Computed values

A surface Cu atom (bonded to 7 Cu, and to Al of the adsorbate; level with the adsorbate-free surface's top heavy atom; one of 2 alike) beside the adsorbed product of the step AlMe3 → AlMe2* + Me* on clean Cu(110) (adsorbed at a surface density of 0.93 × 10¹⁴ per cm²) was studied in PBEsol ΔSCF on r²SCAN+rVV10 geometries (remark: its lab check passed, but had no case like this; the product may have lower forms), where its Cu 2p3/2 BE (vs. EF, one-point calibration to experiment) equals 932.61 eV and its copper 2p3/2 core-electron binding energy shift (ΔCEBE) from the same level in the substrate equals -0.21 eV.